Computed values

When a neutral vacancy on the Sc sublattice (V_Sc) in Y₂Sc₂InN₅ [R3̄m, no. 166] (supercell size: 30 atoms) is calculated with DFT (PBEsol) (remark: doubtful: the moment doesn't fit the electron count, so bands are partly filled on this k-mesh), the net magnetic moment of the simulation cell (spin only) is 1.871 μB and the maximum spin magnetic moment on a single atom is 0.195 μB.
When a neutral vacancy on the N sublattice (V_N) (site 1 of 8) in GeSi₅N₈ [Pm, no. 6] (supercell size: 28 atoms) is calculated with DFT (PBEsol) (remark: doubtful), the net magnetic moment of the simulation cell (spin only) is 0.978 μB.
When a substitutional Ag impurity at the Zn site (Ag_Zn) (site 1 of 2) in Zn₂HfSnO₆ [R3, no. 146] (25% Ag substitution) is calculated with r2SCAN meta-GGA, the net magnetic moment of the simulation cell (spin only) is 1 μB and the maximum spin magnetic moment on a single atom is 0.372 μB.
When a neutral N interstitial in GaAlN2 [P3m1] (48-atom cell) is calculated with DFT (PBEsol), the net magnetic moment of the simulation cell (spin only) is 1 μB and the maximum spin magnetic moment on a single atom is 0.259 μB.
When Cd substituting for Al in Sc2In2AlN5 [R3m] (1 in 4) is calculated with DFT (PBEsol) (remark: doubtful), the net magnetic moment of the simulation cell (spin only) is 0.376 μB and the maximum spin magnetic moment on a single atom is 0.065 μB.
When a substitutional Ni impurity at the Mn site (Ni_Mn) in cubic KMnF₃ (1 of 8 replaced) is calculated with DFT (PBEsol), the net magnetic moment of the simulation cell (spin only) is 2.997 μB and the maximum spin magnetic moment on a single atom is 4.466 μB.
We ran DFT (PBEsol) on a neutral vacancy on the Si sublattice (V_Si) (site 1 of 3) in SnSiC₂ [P3m1, no. 156] (supercell size: 36 atoms) (remark: doubtful) and found that its net magnetic moment of the simulation cell (spin only) is 0.375 μB and its maximum spin magnetic moment on a single atom is 0.058 μB.
When neutral antisite Ce on the Ba sublattice (Ce_Ba) in NaBaCeAsO₆ [F4̄3m, no. 216] (supercell size: 40 atoms) is calculated with DFT (PBEsol) (remark: doubtful), the net magnetic moment of the simulation cell (spin only) is 2 μB.